formula	space group	method	magnetization M [Bohr magnetons per atom]
Ti₂Al₇C	R3̄m	DFT (r2SCAN)	0.0
YB₆	Pm3̄m	DFT (PBEsol)	0.0
TiSnF6	Fm-3m	DFT (r2SCAN)	0.0
Ba4Cd21Te5	P321	r2SCAN+rVV10	0.0